Cd7Mg16Bi2Te23 (P1, #1) by HSEsol => theoretical E_gap 1.60 eV
Fr2O (P-3m1) by HSE => theoretical E_gap 1.63 eV
HfSc3C2 (R-3m, #166) by r²SCAN => theoretical E_gap 0.00 eV
GdGe17Si6O47F (P1, #1) by HSE => theoretical E_gap 4.95 eV
AlCdLiF6 (P6_322, #182) by HSE => theoretical E_gap 7.57 eV
Ag2Pt2Ni (I4/mmm, #139) by r²SCAN => theoretical E_gap 0.00 eV
TiPb4O6 (Cc, #9) by HSE => theoretical E_gap 3.31 eV
Hf3MoTe3O2F16 (C2) by DD-r2SCANH with spin-orbit coupling => theoretical E_gap 3.78 eV
K4O5S (P2_1/m, #11) by r2SCAN+rVV10 => theoretical E_gap 1.98 eV
Si2O7B2 (R-3, #148) by r²SCAN => theoretical E_gap 6.44 eV
GaVP4O14 (P2_1, #4) by HSE => theoretical E_gap 2.49 eV
B3 AlAs by DD-r2SCANH with spin-orbit coupling => theoretical E_gap 2.26 eV [experimental value: band gap 2.16 eV (cubic, indirect)]
V2SnBr6 (P2/m, #10) by r²SCAN => theoretical E_gap 1.15 eV
Ti4Y3LuO14 (R-3m, #166) by HSE => theoretical E_gap 4.47 eV
Al16Gd12Si3O48 (R3, #146) by HSE => theoretical E_gap 5.26 eV
NbB3O6 (Pm, #6) by HSE => theoretical E_gap 2.15 eV
V7Li2Si4S16 (P1, #1) by HSE => theoretical E_gap 2.61 eV
BiInLaN (R3m, #160) by HSE => theoretical E_gap 0.92 eV
Hf2Co3Be (R-3m) by r²SCAN => theoretical E_gap 0.00 eV
BaAgInSe3 (Cmcm) by DD-r2SCANH with spin-orbit coupling => theoretical E_gap 0.83 eV
antiferroelectric WMgPb2O6 by HSE => theoretical E_gap 3.44 eV
In3AgAs2S2 (P-4m2, #115) by HSE => theoretical E_gap 0.68 eV
baryte (BaSO4) by HSE => theoretical E_gap 8.13 eV
PtLu6I10 (P-1, #2) by HSE => theoretical E_gap 1.43 eV